First-principles data

GGA-PBEsol run on Ca2Au3Zn4Sn intermetallic in P-4m2 finished: N(E) within ~0.4 eV of EF = 0.405 states/eV per atom
HSE run on TaPt6Al intermetallic in P4/mmm, Si substituting for Al (Si(Al)), 1 in 4 finished: N(E) within ~0.4 eV of EF = 0.204 states/eV per atom
r²SCAN run on Y6PAs5 in C2/m, Zr substituting for Y (site 1 of 2), 1 in 18 (remark: doubtful) finished: N(E) within ~0.4 eV of EF = 0.126 states/eV per atom
GGA-PBEsol run on Sc2V3O8 (scandium vanadium oxide) in C2/m finished: N(E) within ~0.4 eV of EF = 0.477 states/eV per atom, spin polarisation in the vicinity of the Fermi level = 70.36 %, largest local spin magnetic moment μ_spin = 1.574 μ_B
HSE12s run on CsCl-type TiRu, As substituting for Ru (As(Ru)), 1 in 16 finished: N(E) within ~0.4 eV of EF = 0.297 states/eV per atom
MS-PBEl run on Mg2RhAl3 in R-3m finished: N(E) within ~0.4 eV of EF = 0.346 states/eV per atom
HSE run on Y2Zn2In intermetallic in P4/mbm, neutral C interstitial defect (C(i)), 30-atom cell finished: N(E) within ~0.4 eV of EF = 0.539 states/eV per atom
HSE run on YNi4In intermetallic in F-43m finished: N(E) within ~0.4 eV of EF = 0.497 states/eV per atom
LDA run on WMo2VSe8 in Pmm2, neutral W-on-Se antisite (next to 2 Mo and 1 V), 24-atom cell finished: N(E) within ~0.4 eV of EF = 0.104 states/eV per atom
r²SCAN run on Hf5Pd intermetallic in P2/m finished: N(E) within ~0.4 eV of EF = 1.114 states/eV per atom
BLYP run on VCoNi3Si7 (vanadium cobalt nickel silicide) in Amm2, Sb substituting for Si (Sb(Si)) (site 3 of 5), 1 in 14 finished: N(E) within ~0.4 eV of EF = 0.449 states/eV per atom
r²SCAN run on SnGe7 (tin germanide) in R3, neutral vacancy on the Ge sublattice (V(Ge)) (site 2 of 3), 32-atom cell finished: N(E) within ~0.4 eV of EF = 0.241 states/eV per atom
HSE12s run on SrPtZn intermetallic in P63/mmc (remark: doubtful) finished: N(E) within ~0.4 eV of EF = 0.298 states/eV per atom
HSE run on Sc4RhPd3 in P4/mmm, Ni substituting for Pd (next to 6 Pd and 8 Sc), 1 in 12 finished: N(E) within ~0.4 eV of EF = 0.483 states/eV per atom
HSE run on La3ZnN (lanthanum zinc nitride) in R-3c, O substituting for N (O(N)), 1 in 6 finished: N(E) within ~0.4 eV of EF = 0.461 states/eV per atom
vdW-DF-C09 run on Hf2S (hafnium sulfide) in P63/mmc finished: N(E) within ~0.4 eV of EF = 0.471 states/eV per atom
HSE run on TaNbV10 intermetallic in C2/m finished: N(E) within ~0.4 eV of EF = 1.152 states/eV per atom, E_mix (ref. NbV5 and TaV5, both Cmmm) = 4.032 meV atom⁻¹
PBEsol+U run on Ba5V5O14 (barium vanadium oxide) in P-3m1, Hf substituting for vanadium (Hf(V)) (site 2 of 3), 1 in 5 finished: N(E) within ~0.4 eV of EF = 0.269 states/eV per atom, spin polarisation in the vicinity of the Fermi level = 95.12 %, net spin magnetisation per cell = 6.003 μ_B, largest local spin magnetic moment μ_spin = 2.243 μ_B
HSE run on MoVS4 (molybdenum vanadium sulfide), I substituting for S (I(S)) (next to 2 Mo and 1 V) in a sheet, 1 in 24 finished: N(E) within ~0.4 eV of EF = 0.244 states/eV per atom
r²SCAN run on EuMg2Sb2 in P-3m1, neutral Kr interstitial, 30-atom cell finished: N(E) within ~0.4 eV of EF = 1.230 states/eV per atom, spin polarisation in the vicinity of the Fermi level = 98.52 %, net spin magnetisation per cell = 42 μ_B, largest local spin magnetic moment μ_spin = 6.582 μ_B
GGA-PBEsol run on TaMo2S6 (tantalum molybdenum sulfide), neutral vacancy on the Mo sublattice (V(Mo)) (site 1 of 2) in a sheet, 27-atom cell finished: N(E) within ~0.4 eV of EF = 0.476 states/eV per atom
HISS run on PdAl2 intermetallic in Fm-3m, Co substituting for Pd (Co(Pd)), 1 in 8 finished: N(E) within ~0.4 eV of EF = 0.344 states/eV per atom
GGA-PBEsol run on Sn2Ge5 (tin germanide) in P-1, neutral vacancy on the Sn sublattice (V(Sn)) (next to 3 Ge and 1 Sn), 28-atom cell finished: N(E) within ~0.4 eV of EF = 0.258 states/eV per atom
HSE run on Ta2MoSi2C5 in P3m1, neutral C-on-Mo antisite, 40-atom cell finished: N(E) within ~0.4 eV of EF = 0.272 states/eV per atom